First-principles data

Q: What does RPBE on rescaled r2SCAN geometries give for cleavage along a (111) plane doped with Ca at Cu sites in Cu [#225] (Ca coverage 4.52 atoms nm⁻² or 1 per 4 primitive 1×1 cells, no net cell charge, cleavage through a 2.06 Å interlayer gap) (remark: not checked against measurements)?
A: The change in the rigid work of separation per Ca atom (from the pure crystal's) is -0.65 eV, the peak traction (in rigid separation, estimated at r2SCAN's peak opening) is 13.3 GPa and the relative change in the peak traction (from the pure crystal's, estimated at r2SCAN's peak opening) is -23.5 %.